When Rb4Bi3SbF16 (space group P1) (no spin) is calculated with DFT-r2SCAN, the ΔE_f is -2.75 eV atom⁻¹. We ran r2SCAN+rVV10 on TlOsOBr4 (space group C2/m) and found that its ΔE_f is -0.66 eV atom⁻¹. As measured, SnO2 (tetragonal, P42/mnm) has a formation enthalpy of -580.7 kJ/mol (298 K). When tin dioxide (space group Pnma, No. 62) is calculated with DFT-HSE06, the ΔE_f is -1.60 eV atom⁻¹. We ran DFT-HSE06 on TiWMo2O8 (space group Cmc21, No. 36) and found that its ΔE_f is -2.16 eV atom⁻¹. When CdBr (space group P63/mmc, No. 194) is calculated with HSE06+D3, the ΔE_f is -0.64 eV atom⁻¹. When Ca2ReAgH6 (space group Fm-3m, No. 225) is calculated with DFT-r2SCAN, the ΔE_f is -0.36 eV atom⁻¹. When GeSiBr (space group P-3m1) is calculated with rev-vdW-DF2, the ΔE_f is -0.28 eV atom⁻¹. We ran r2SCAN+rVV10 on Ra4Ba4PtHf7O24 (space group P-3m1, No. 164) and found that its ΔE_f is -3.43 eV atom⁻¹. When CaAg2S2 (space group P-3m1, No. 164) is calculated with DFT-r2SCAN, the ΔE_f is -1.04 eV atom⁻¹. In the lab, Ga2O3 (C2/m) shows a formation enthalpy of -1080 kJ/mol (298 K). We ran r2SCAN+U on α-gallium oxide (space group R-3c, No. 167) and found that its ΔE_f is -2.16 eV atom⁻¹. When Mo3N4 (space group P63/m, No. 176) is calculated with DFT-r2SCAN, the ΔE_f is -0.41 eV atom⁻¹. We ran DFT-r2SCAN on TiAlGe (space group Cmcm) and found that its ΔE_f is -0.45 eV atom⁻¹. We ran DFT-r2SCAN on Mo6OsPt (space group Pm-3, No. 200) and found that its ΔE_f is -0.03 eV atom⁻¹. We ran DFT-r2SCAN on Sc3TaN4 (space group Cmmm, No. 65) and found that its ΔE_f is -2.00 eV atom⁻¹. When CaMg4HgSi (space group P4/mmm) is calculated with DFT-r2SCAN, the ΔE_f is -0.15 eV atom⁻¹. We ran DFT-PBEsol on Zr8Ta3SbO26 (space group Pnc2, No. 30) and found that its ΔE_f is -3.15 eV atom⁻¹. We ran DFT-r2SCAN on GeTaS3 (space group Pnma, No. 62) and found that its ΔE_f is -0.79 eV atom⁻¹. When LaOs3IrSb12 (space group R-3, No. 148) is calculated with DFT-r2SCAN, the ΔE_f is -0.35 eV atom⁻¹. When TiGe7O16 (space group P-4, No. 81) is calculated with DFT-HSE06, the ΔE_f is -1.86 eV atom⁻¹. We ran DFT-r2SCAN on Ti4N3 (space group C2/m, No. 12) and found that its ΔE_f is -1.78 eV atom⁻¹. We ran DFT-r2SCAN on Ac2BiO2 (space group Cmce, No. 64) and found that its ΔE_f is -2.89 eV atom⁻¹. We ran DFT-r2SCAN on NaCa2C6S2 (space group R3m, No. 160) and found that its ΔE_f is -0.82 eV atom⁻¹. When NaLa3O4 (space group Pm-3m, No. 221) is calculated with DFT-r2SCAN, the ΔE_f is -2.93 eV atom⁻¹. We ran vdW-DF-cx on HfSe2S (space group P21/m, No. 11) and found that its ΔE_f is -1.15 eV atom⁻¹.